Calculations on the equilibrium in water between reactants [VO2(C2H4O2)(H2O)3]⁺ + C2H4O2 and products [VO2(C2H4O2)2(H2O)2]⁺ + H2O (ligand, in any protonation state: acetate) with r²SCAN-D4/SMD//B3LYP-D4 with no outer waters (remark: not checked against measurements, and ωB97M-V/SMD's mean absolute error on binding constants is 9.3 log units) yield a log K value for the reaction at 25 °C of -2.1.